Within r2SCAN+rVV10, the reaction OH* → O* + H* (decomposition of an adsorbed fragment; the group's H moves to a surface N atom that is three or more bonds from its site, and its O atom bonds to a surface In atom that is two bonds from its site) at two bonded surface atoms (In-OH and N-H) on otherwise clean InN(11-20) surface (A = 1.40 nm² per surface cell) (remark: the reference surface relaxed to a lower form) is found to have a Bader charge on the reacting N atom in the transition state of -1.48 e, a Bader charge on the reacting In atom in the transition state of 1.58 e, a Bader charge on the reacting O atom in the transition state of -1.21 e and a Bader charge on the reacting H atom in the transition state of 0.53 e.